We ran HSE06 on an interstitial argon atom in ordered Sc0.125Al0.875N [#8] (ordered alloy) (remark: the carriers may be the host's own; a lower state may be missing; the guest may have taken a host atom's site; the host's gap may be too narrow; this method missed its lab check) and found that its charge-state transition level (3+/2+) referenced to the VBM is 1.25 eV and its charge-state transition level (3+/2+) under the CBM is 4.10 eV.
We ran PBEsol on HSE06 geometries on Ge on Y's site next to interstitial H in cubic Y2O3 [Ia-3] (charge -1, spin 1/2, on the Y site with 6 O at a mean 2.28 Å, about C1 symmetry) (remark: this charge is never the stable one) and found that its combined contribution of all germanium atoms to the net spin magnetisation is 0.42 electrons, its combined contribution of all hydrogen atoms to the net spin magnetisation is 0.13 electrons, its combined contribution of all oxygen atoms to the net spin magnetisation is 0.31 electrons and its combined contribution of all yttrium atoms to the net spin magnetisation is 0.14 electrons.
When dissolved Na in Ag [#225] is calculated with r2SCAN (remark: this method missed its lab check on differences between solutes), the activation energy for vacancy-mediated diffusion at equilibrium, referenced to the most stable site is 1.33 eV.
When Al3Zr [#139] (D0₂₃ structure, uniaxial tension along [110], all other stresses relaxed) is calculated with r2SCAN, the [001] lateral strain at a longitudinal tensile strain of 1% is -0.2 %, the [001] lateral strain at a longitudinal tensile strain of 2.5% is -0.5 %, the [001] lateral strain at a longitudinal tensile strain of 5% is -0.9 %, the [001] lateral strain at a longitudinal tensile strain of 7.5% is -1.5 %, the [001] lateral strain at a longitudinal tensile strain of 10% is -2.1 % and the [001] lateral strain at a longitudinal tensile strain of 12.5% is -2.8 %.
When an O atom (neighbours Ga at 1.86 Å (which has 5 O), Ga at 1.87 Å (5 O), Ga at 1.94 Å (5 O); 2.64 Å from the defect) at an O vacancy (charge 0; the missing O was bonded to 1 In, 1 Ga and 1 Zn; nearest metals In at 2.3 Å, Zn at 2.3 Å, Ga at 2.6 Å, Ga at 2.6 Å and Zn at 3.2 Å) in amorphous In-Ga-Zn-O (In:Ga:Zn = 1:4:1) is calculated with r2SCAN (remark: not checked against measurements; a learned potential made the glass; it may ionize in a larger cell; includes a lasting rearrangement of the glass; with the core hole its sign may differ), the O 1s XPS binding energy shift (initial-state approximation) referenced to the mean of all O sites in the defect-free film is -0.76 eV and the O 1s binding energy shift in the initial-state approximation, relative to the same atom without the defect is -0.63 eV.
We ran HSE06 on r²SCAN geometries on an H atom (neighbours Ga at 1.66 Å (which has 4 O), In at 2.17 Å (4 O); nearest O at 2.38 and 2.51 Å) at an O vacancy with one H 2.2 Å away (charge 0; as H on metal; the missing O was bonded to 2 Ga and 1 Zn; the metals nearest to the vacant site are Ga at 1.9 Å, Zn at 2.5 Å, Ga at 2.7 Å, Zn at 3.1 Å and Zn at 3.2 Å) in amorphous In-Ga-Zn oxide (In:Ga:Zn = 1:1:2) (remark: a learned potential made the glass; this form is never the stable one in HSE06) and found that its integrated s spin density within the atom's PAW sphere is 0.003 electrons.
We ran transition-state theory on PBEsol with r²SCAN+rVV10's prefactor on C/Au(100) (single adatom) (remark: the same calculation in r2SCAN+rVV10 missed its lab check on barriers) and found that its hopping rate per path in the easiest direction at 25 °C is 5.5 s⁻¹, its hopping rate per path in the easiest direction at 100 °C is 1400 s⁻¹, its hopping rate per path in the easiest direction at 250 °C is 750000 s⁻¹ and its hopping rate per path in the easiest direction at 400 °C is 2.4e+07 s⁻¹.
When the surface step Si3H8* + F* → SiH3SiH2SiH2* + HF* on the Si/Ti-terminated (0001) face of Ti5Si3 is calculated with optB88-vdW//rev-vdW-DF2 (remark: the same calculation in rev-vdW-DF2 missed its lab check; the program warned about an electronic state; a much lower path may exist; only an estimate, as no saddle converged), the E_a relative to separately adsorbed reactants is 2.48 eV.
We ran HSE06 on a fluorine dopant on an oxygen site complexed with a gallium dopant on an aluminum site in alpha-Al2O3 [#167] (charge 0, spin 1/2, about C1 symmetry, nucleus: O with 3 Al at 1.82 to 1.94 Å and 1 Ga at 1.93 Å, 1.93 Å from the atom with the most spin) (remark: this charge is never the stable one) and found that its ¹⁷O HFC principal value A_ii (lowest in magnitude) is -92.5 MHz, its ¹⁷O principal hyperfine coupling constant (middle by magnitude) is -92.5 MHz, its principal component of A(¹⁷O) with the largest absolute value is -132 MHz and its core-polarization contribution to the ¹⁷O isotropic hyperfine coupling constant is 9.27 MHz.
We ran ωB97M-V/SMD//B3LYP-D4 on the second transition state for Si–Ge bond cleavage in the SiGe cluster model SiH(GeH3)(OH)-GeH3 by HF and H3O⁺ in aqueous solution (3 further explicit waters, etchant at 1 mol/L, its parts already together, associative path; at this point: Si-Ge breaks and 2 H transfers) and found that its Wiberg index of the scissile Si–Ge bond to the leaving group is 0.30, its IAO charge on the central Si atom is 1.20 e and its leaving Ge atom charge (IAO) is -0.31 e.
When the elementary step CH3CCCCH2* → CH3CC* + CH2C* on RhAl(110) (Al/Rh termination) precovered with 4.9 AlCl per nm² (supercell area of 1.01 nm²) is calculated with RPBE//rev-vdW-DF2 (remark: not checked against measurements; an adsorbed state may be short-lived), the reaction energy with each species adsorbed separately is -0.02 eV.
When rock salt Zn0.67Mg0.33O with Sr on 16.7% of the cation sites (stress-free, one quasi-random Zn24Mg16Sr8O48 cell) is calculated with r²SCAN+rVV10 (remark: this method missed its lab check), the total energy difference with respect to the wurtzite phase is 35.1 meV per formula unit.
We ran r2SCAN on Cl substituting for Co at the Σ5 (310)[001] symmetric tilt grain boundary in fluorite CoSi2 (substituting on the most compressed Co site, one solute atom per 0.89 nm²) (remark: not checked against measurements) and found that its E_seg relative to a substitutional site in bulk CoSi2 (negative if bound) is 1.37 eV.
We ran r²SCAN ΔSCF on a vacancy of O next to interstitial H in tetragonal SrTiO3 [I4/mcm] (charge +1, on the O site with 2 Ti at 1.96 Å and 4 Sr at 2.67 to 2.85 Å, atom: Ti with 5 O at 1.85 to 1.97 Å and 1 H at 2.04 Å, 2.0 Å from the defect) (remark: such values missed their lab check, which had only other elements; the H fills the vacancy) and found that its change in titanium 2p binding energy from its perfect-crystal value is -0.19 eV, its initial-state term of ΔE_B(Ti 2p) (defective minus perfect crystal) is -0.21 eV and its screening contribution to the Ti 2p binding-energy shift with respect to the pristine crystal is 0.02 eV.
We ran RPBE on r²SCAN geometries on Ti on Ir's site in amorphous Ir45Ta55 (mean over sites) (remark: not checked against measurements; a learned potential made the glass; only 2 sites gave a value) and found that its E_f of the substitutional defect relative to bulk Ti and bulk Ir is 0.40 eV.
We ran r2SCAN on Ru occupying Si sites at the coincidence-lattice interface of tetragonal MoSi2(110) against Ti-terminated TiN(111) (on the highest-compression Si site, 1 solute per 0.71 nm², 4:9 surface-cell ratio, 0.1° in-plane rotation, TiN under 0.9% and 0.6% strain) (remark: not checked against measurements; an idealized interface, with no sites tried inside the TiN; may not be fully relaxed) and found that its E_seg relative to a substitutional site in bulk MoSi2 (negative if bound) is -1.54 eV.
We ran r2SCAN on the 12 non-hydroxyl O atoms (those within 4 Å of the defect) at interstitial H (charge +1; as a hydroxyl; nearest metals Zn at 2.3 Å, In at 2.4 Å, In at 2.4 Å, In at 2.6 Å and In at 3.7 Å) in amorphous In-Zn-O with In:Zn = 5:1 (remark: not checked against measurements; a learned potential made the glass; without the cell's charged background, about 0.2 eV higher per unit of positive charge) and found that its average defect-induced change in the initial-state O 1s binding energy of the same atoms is 0.11 eV.
When an ordered monolayer of the thiol C6H6S (R-SH → RS* + ½ H2, R = phenyl) on bare Nb(110) (5.21 molecules per nm², 2 per cell) is calculated with r²SCAN+rVV10 on rev-vdW-DF2 geometries (remark: this kind of calculation missed its lab check; such changes were mostly too negative), the work function change upon coating is -2.10 eV.
When H2O_ads + O_ads → 2 OH_ads on Ir(211) pre-covered with 9.1 O per nm² (supercell area of 1.09 nm²) is calculated with harmonic transition-state theory on RPBE//rev-vdW-DF2 (remark: the layer rearranges into a higher form than its reference, and a lower one may exist; the layer has a lower arrangement that the search missed; the search may have missed a lower arrangement of the layer), the log10(k_f/s⁻¹) at 200 °C, per site at unit coverages is 8.7, the log10(k_f/s⁻¹) at 300 °C, per site at unit coverages is 9.4, the log10(k_f/s⁻¹) at 400 °C, per site at unit coverages is 9.9 and the log10(k_rev/s⁻¹) at 300 °C, per site at unit coverages is 9.9.
We ran PBEsol on r²SCAN+rVV10 geometries on the Pt(001)/P4mm-KNbO3(001)/Pt(001) junction in short circuit (t_FE = 16 cation layers, NbO2 bottom termination, KO top termination, fcc Pt strained to the FE lattice, sharp interfaces, single domain, P↑ (spontaneously flipped from P↓)) (remark: not checked against measurements; a band edge is near the Fermi level in r2SCAN+rVV10, so carriers may spill into the film) and found that its E_z in the film (+z along the out-of-plane polarization) is 0.0 MV/cm.
When a beryllium dopant on a silicon site complexed with a scandium dopant on a silicon site in 4H-SiC (4H polytype, charge 0, spin 1/2, on the quasi-cubic site of Si and the quasi-cubic site of Si, about C1 symmetry, nucleus: C with 4 Si at 1.88 to 1.89 Å, 2.88 Å from the atom with the most spin) is calculated with r²SCAN on HSE06 geometries, the atomic spin population (Voronoi partitioning) is 0.036 electrons.
We ran rev-vdW-DF2 on the band of the Si-O stretch of O bonded to three Hf and Si (one mode per cell) at the reacting site after the step O-H* + SiCl4 → O-SiCl3* + HCl on hydroxylated monoclinic HfO2(-111) with terminal and bridging OH densities of 2.3 and 2.3 nm⁻² respectively (1.3 nm² surface cell) (remark: the product may have lower forms) and found that its average bond length for the stretching mode is 1.839 Å.
When the etch step (*GeH)(*Si)2Si(OH) + H2O(g) + H2O(g) → (*GeH)(*Si)Si(OH)2 + *SiH + H2O(g) (H2O breaking the Si-Si back bond, with a second H2O as the proton's relay) on Si0.5Ge0.5(100) fully covered by OH–Si–Ge–H dimers, with the adsorbates on alternating sides of the row (scission of the 2.36 Å bond at the Si center initially coordinated by one O (1.66 Å), two Si (2.35, 2.36 Å) and one Ge (2.47 Å), 1.22 nm² cell) is calculated with transition-state theory on RPBE//r²SCAN+rVV10 (remark: r2SCAN+rVV10 missed its lab check on barriers; one random arrangement of the alloy), the log10 of the elementary-step rate constant in s⁻¹ from the adsorbed state at T = 25 °C is -22.4, the log10 of the elementary-step rate constant in s⁻¹ from the adsorbed state at T = 250 °C is -8.3 and the log10 of the elementary-step rate constant in s⁻¹ from the adsorbed state at T = 600 °C is -0.8.
When an In atom (bonded to 5 O at 2.09 to 2.22 Å) (the lower in coupling of 2 such) in amorphous In-Ga oxide (In:Ga = 3:1) (defect-free, quenched sample 6) is calculated with r2SCAN (remark: such values missed their lab check, which had only other elements; a learned potential made the glass), the indium-115 quadrupolar coupling C_Q is 152 MHz and the EFG tensor asymmetry is 0.33.